Simulation summary

1. gaseous SnEtCl2⁻, singlet, anion of: dichloro(ethyl)tin: ωB97X-D3(BJ) Sn–C distance (center to ligand) 2.204 Å, Sn–Cl distance (center to ligand) 2.484 Å, C–Sn–Cl valence angle 93 degrees, θ_Cl-Sn-Cl 98 degrees
2. clean Si(001)-2x1, one As in the nearest non-bonded like site of the top layer, reaction Si2H6(g) → Si2H5* + H* (dissociative adsorption) at the two atoms of one dimer (bare Si and bare Si), 2.36 nm² surface cell: transition-state theory on HSE06-D3(BJ)//r2SCAN+rVV10 (remark: r2SCAN+rVV10 missed its lab check on barriers) log10 of the reaction rate per free site in s⁻¹ from the gas at 1 Torr and 600 °C 4.2, log10 of the reaction rate per free site in s⁻¹ from the gas at 1 Torr and 800 °C 3.7, log10 of the reaction rate per free site in s⁻¹ from the gas at 1 Torr and 1000 °C 3.4, log k (base 10, s⁻¹) referenced to the adsorbed state, T = 400 °C 10.2, log k (base 10, s⁻¹) referenced to the adsorbed state, T = 600 °C 10.5, log k (base 10, s⁻¹) referenced to the adsorbed state, T = 800 °C 10.7
3. H⁺ attached to O at the 180° (100) DW in polar o-phase Hf0.5Zr0.5O2 (Pca2_1), unreversed tetragonal mode, in-register polar layers, c-layered cations, q = +1, O site (CN = 4) at nonpolar parent position (0.25, 0.25, 0.25), ADW = 51 Å² per defect, DW motion via intra-tetrahedral O displacement: LDA on r2SCAN+rVV10 geometries (remark: not checked against measurements; the proton changes its anion as the wall passes; the fixed cell favours places midway through a step; depends on the cell's width; a lower path may be missing; a well on the path isn't counted; uncorrected for its images' field, which can attract the wall; the defect changes its form as the wall passes) Ea for the wall step through the defect, easier direction 0.311 eV, activation energy of the single wall step that crosses the defect, taken in the harder direction 0.319 eV
4. Si-O bond breaking by H3PO4(aq) plus H3O⁺(aq) in SiO2 modeled as a Si(OSiH3)F2-OSiH3 cluster, 3 additional explicit water molecules, 1 M preassociated etchant, associative pathway: r2SCAN-D4/SMD//B3LYP-D4 (remark: this method missed its lab check; the change with temperature is unreliable) common logarithm of the transition-state theory (TST) rate per bond per second with 1 molar pre-associated etchant at 80 °C 2.2, common logarithm of the transition-state theory (TST) rate per bond per second with 1 molar pre-associated etchant at 160 °C 2.3
5. low-density amorphous InGaZnO4 (4.75 g/cm³), In atom (neighbours O at 2.11, 2.11, 2.15, 2.16 and 2.24 Å; nearest metal Zn at 2.92 Å; 2.5 Å from the defect) at interstitial H (charge 0; as H on metal; nearest metals In at 2.3 Å, In at 2.5 Å, In at 2.6 Å, Ga at 2.7 Å and In at 2.8 Å): LAK on r2SCAN geometries (remark: a learned potential made the glass; the structure isn't a minimum in HSE06; the isotropic part lacks core polarization; this form is never the stable one in HSE06) a_iso(¹¹⁵In) -118 MHz, ¹¹⁵In hyperfine coupling tensor principal component (smallest in magnitude) -115 MHz, principal value of A(¹¹⁵In) with the second-largest magnitude -118 MHz, A_max(¹¹⁵In) (hyperfine principal value of largest magnitude) -122 MHz
6. gas-phase dissociative ionization e⁻ + Cu(acac)(SMe2) → Cu(acac) + Me2S⁺ + 2 e⁻, acac: acetylacetonato: r2SCAN-D4//ωB97X-D3(BJ) (remark: not checked against measurements) 0 K thermochemical threshold energy 9.95 eV
7. TiN(100) (clean surface), reaction MoCl5 → MoCl4* + Cl* at a full inhibitor layer of benzotriazole (bound by benzotriazole → C6H4N3* + ½ H2; 5.0 per nm²), less one molecule per cell,, 1.78 nm² supercell: r2SCAN+rVV10 (remark: not checked against measurements) ΔE, separated reactants → adsorbed products -1.74 eV
8. cleavage of the Si(NCO)–Cl bond in gas-phase SiCl(NCO): ωB97M-V//ωB97X-D3(BJ) (remark: not checked against measurements) bond dissociation energy at 0 K 4.53 eV
9. NiAl in Pm-3m, step along [010] on the Al-terminated (100) surface, for the 10-coordinate Ni atom (2.98 Å bond cutoff), (501) vicinal model, 14.3 Å terrace width, non-reconstructed one-layer step, energetically preferred edge termination in PBEsol halfway between the chemical potential limits, 8-coordinate Al as its lowest-coordinated atom, aluminum deficiency of 0.5 atoms per edge repeat referenced to crystal and terraces: GGA-PBEsol displacement u⊥ from the bulk lattice site (normal to the vicinal plane, positive outwards) -0.10 Å, average bond length change relative to bulk -2.5 %, centre of the occupied d band (εd − EF) -2.15 eV
10. a-Al2O3 functionalized with OH at 7.2 groups/nm², O atom (bonded to C, and to Al of the surface) of intact adsorbed tBuCOOH, adsorption density 0.90 nm⁻²: r2SCAN ΔSCF on r2SCAN+rVV10 geometries (remark: one small patch, and a learned potential made the glass; the surface is metastable, as it has a lower form) BE(O 1s) relative to E_vac of the surface prior to adsorption (single-line experimental calibration) 538.31 eV, O 1s core-level shift with respect to the substrate line 2.28 eV, ΔBE_initial(O 1s) vs. substrate peak 1.85 eV, screening component of the substrate-referenced oxygen 1s binding-energy shift 0.43 eV
11. La on Ta's site in amorphous Ta2N, mean over sites: RPBE on r2SCAN geometries (remark: not checked against measurements; a learned potential made the glass; only 1 site gave a value; sites were chosen for an easy hop of the host's atom) Eb(solute–V_Ta), neighbouring pair, positive for attraction 2.41 eV
12. 4H-SiC in P63mc, interstitial As: r²SCAN (remark: the guest may have taken a host atom's site; this charge state isn't settled) QTAIM charge of the As atom with the defect in the +5 charge state 1.49 e, QTAIM charge of the As atom with the defect in the +2 charge state -1.82 e, QTAIM charge of the As atom with the defect in the +1 charge state -1.60 e, QTAIM charge of the As atom with the defect in the 0 charge state -1.97 e, QTAIM charge of the As atom with the defect in the -1 charge state -2.01 e
13. AuAl in P2_1/m, interstitial chlorine, β = 92°: r²SCAN (remark: a host atom left its site as it relaxed; may depend on the cell's size) defect relaxation volume (240-site supercell) 33.1 Å³, d_min(defect–Al) 2.16 Å, Bader charge on the Cl point-defect atom -0.75 e
14. substrate-free ultrathin HfO2 film (polar orthorhombic Pmn21 parent phase, (011) orientation, 8 cation layers), indexed to lattice parameters 3.4, 5.1 and 3.8 Å, clean slab, sides designated by its bulk-truncated polarization: one-shot HSE06 on r2SCAN+rVV10 orbitals and geometries (remark: not checked against measurements; the film left that phase as it relaxed, and what it became depends on the search; the phase may yet survive in DFT; a lower form may have been missed; the k-mesh can miss a band edge) ionization energy I at the face with positive polarization charge 7.54 eV, ionization potential of the negatively polarized surface 7.54 eV, P+ surface electron affinity 2.13 eV, E_vac − E_CBM at the negative polar face 2.13 eV, theoretical band-gap energy (counting any surface states) 5.4 eV
15. AlCl3 adsorbed on Si(111), with one OH on each top Si atom, coverage 0.87 per nm², intact: RPBE-D3//r2SCAN+rVV10 (remark: not checked against measurements; an idealized termination; counts from the monomer, though the vapour can be largely dimers) E_ads (negative for stable adsorption) -1.55 eV
16. two-atom system of uncharged Ge and Nb in free space, minimum-energy electronic state among those found: scalar-relativistic r2SCAN HOMO level at 2.2 Å separation -4.55 eV